Computed values

| compound | method | remark | thermochemical threshold at 0 K [eV] |
|---|---|---|---|
| gas-phase negative ion formation via e⁻ + AsClBr → AsCl⁻ + Br | CCSD(T)//ωB97X-D3(BJ) | not checked against measurements | 1.22 |
| the gas-phase ion-pair formation e⁻ + GaH2(NHMe) → GaH2⁻ + NHMe⁺ (rearranged) + e⁻ | CCSD(T)//ωB97X-D3(BJ) | not checked against measurements | 8.55 |